We ran r2SCAN meta-GGA on the (11$\bar{2}$0) facet of rhombohedral Pt1 Te1 Y2 (R$\bar{3}$m, no. 166) (6.1 Å film) and found that its IP is 3.26 eV.
We ran SOGGA on a 2D sheet of monoclinic Ca1 I3 Tl1 (P2$_{1}$/m, no. 11) (4 layers) and found that its IP is 5.79 eV.
When the (110) surface of SiN2 (Pa-3) (9.4 Å film) is calculated with DFT (PBEsol), the IP is 5.52 eV.
We ran DFT (PBEsol) on a sheet of Hf5S8Se2 and found that its IP is 6.00 eV.
We ran DFT (PBEsol) on the (11$\bar{2}$0) facet of trigonal I1 O6 Pb1 Sc1 (P312, no. 149) (8.1 Å film) and found that its IP is 7.18 eV.
We ran r2SCAN meta-GGA on the (100) surface of KPdH (Cmcm) (10.9 Å film) and found that its IP is 2.96 eV.
We ran DFT (PBEsol) on the (010) surface of KNO2 (P21/c) (9.5 Å film) and found that its IP is 5.15 eV.
When the (101) surface of LiBiF4 (I41/a) (9.6 Å film) is calculated with HSE06 hybrid DFT, the IP is 7.79 eV.
When the (100) facet of tetragonal Cd1 Pb4 S5 (I4/m, no. 87) (9.2 Å film) is calculated with r2SCAN meta-GGA, the IP is 4.65 eV.
When the (100) surface of Ag3AsSe4 (Pmn21) (15.9 Å film) is calculated with HLE17, the IP is 6.45 eV.
When the (010) facet of orthorhombic Br3 Cd1 Tl1 (Pnma, no. 62) (6.1 Å film) is calculated with r2SCAN meta-GGA, the IP is 7.10 eV.
We ran r2SCAN meta-GGA on the (11$\bar{2}$0) facet of rhombohedral Hg1 S2 Se1 Zn2 (R3m, no. 160) (7.9 Å film) and found that its IP is 5.94 eV.
We ran HSE06 hybrid DFT on the (110) surface of BeCdO2 (I-42d) (4.9 Å film) and found that its IP is 6.53 eV.
We ran r2SCAN+D4 on the (110) facet of orthorhombic ordered Mg$_{0.5}$Cd$_{0.5}$Te (Pmc2$_{1}$, no. 26) (4.0 Å film) and found that its IP is 5.78 eV.
When the (010) surface of InGaB2As4 (P1) (9.2 Å film) is calculated with DFT-LDA, the IP is 5.11 eV.
When a slab cut parallel to the (100) plane of Pt1 S1 Si1 (about 9 Å thick, with Te for the outermost S) is calculated with MS-B86bl, the IP is 4.57 eV.